When the N_O–Ti_Hf center in ferroelectric orthorhombic hafnia (charge +3, at a 3-fold site of O, C1 symmetry, local vibrational mode: the only one) is calculated with DFT (r2SCAN) (remark: the structure may be metastable in r2SCAN), the share of the mode's kinetic energy (on the defect's N) is 0.60, the share of the mode's kinetic energy (on an O 1.45 Å from the defect's N, the higher in share of 2 such) is 0.21 and the share of the mode's kinetic energy (on an O 1.45 Å from the defect's N, the lower in share of 2 such) is 0.16.

We ran DFT (r2SCAN) on the F_O–N_O center in alpha-stannous oxide [#129] (charge 0, C2 symmetry, local vibrational mode: the only one) and found that its share of the mode's kinetic energy (on the defect's N) is 0.70, its share of the mode's kinetic energy (on a nearby O, the higher in share of 2 such) is 0.10, its share of the mode's kinetic energy (on a nearby O, the lower in share of 2 such) is 0.10 and its angle of the motion from the c axis (for the defect's N) is 73 degrees.

We ran DFT (r2SCAN) on the C_N–Va_N center in aluminum nitride (AlN) (charge +2, Cs symmetry, local vibrational mode: the only one) (remark: may lie within the host's longitudinal optical band) and found that its share of the mode's kinetic energy (on the defect's C) is 0.64, its share of the mode's kinetic energy (on an Al 1.86 Å from the defect's C) is 0.08, its share of the mode's kinetic energy (on an Al 1.89 Å from the defect's C) is 0.07 and its angle of the motion from the c axis (for the defect's C) is 48 degrees.

When Mo on W's site next to P on Se's site in 2H-WSe2 [P63/mmc] (2H polytype, at the measured lattice, charge -1, Cs symmetry, local vibrational mode: the 3rd highest of 4) is calculated with DFT (r2SCAN), the share of the mode's kinetic energy (on the defect's P) is 0.76, the share of the mode's kinetic energy (on a Mo 2.44 Å from the defect's P) is 0.16, the share of the mode's kinetic energy (on a W 2.43 Å from the defect's P) is 0.04 and the angle of the motion from the c axis (for the defect's P) is 84 degrees.